Calculated properties

PBE run on MgZnO2 (P3m1, trigonal), ordered, space group P3m1, 50% unlike pairs finished: energy measured from that of the P3m1 ordering with an unlike-pair fraction of 33% = -2.717 meV per atom